DFT results

Calculations on Pr5C2Br8 (P-1) with r2SCAN+rVV10 shifted to the HSE06 gap yield a refractive index at 589 nm for light polarized at 37° to b of 0.87, a RI at 589 nm (vibration direction 30° from a) of 2.81 and a RI at 589 nm (28° from the c axis) of 2.97.
With r2SCAN+rVV10, we obtain for NaTlI2 (R-3m) a shortest Na–I bond length of 3.22 angstrom and a shortest Tl–I bond length of 3.48 angstrom.
With r2SCAN+U+rVV10, we obtain for WBr2Cl2 (C2/m) a magnitude of m_s(W) with SOC of 1.19 μ_B.
With r2SCAN+rVV10 shifted to the HSE06 gap, we obtain for CsRb2At3 (P-3m1) a lowest photon energy with direct absorption coefficient α_dir ≥ 1 μm⁻¹ of 4.02 eV, a calculated absorption threshold measured from the band-gap energy of 0.02 eV, a lowest photon energy with direct absorption coefficient α_dir ≥ 10 μm⁻¹ of 4.86 eV, a direct contribution to the absorption coefficient at 589 nm of 0.00 per μm and a limiting efficiency of a 0.5-micrometre-thick solar cell based on the direct absorption spectrum of 0.0 %.